Computed values

(112̄0) In₆Cu₃Co surface (P3m1), 6.7 Å film | PBEsol | DOS near EF (about ±0.2 eV) 0.565 states/eV per atom
(001) Ag₅Pd₂ surface (C2/c), 11.0 Å film | r2SCAN (remark: doubtful) | DOS near EF (about ±0.2 eV) 0.287 states/eV per atom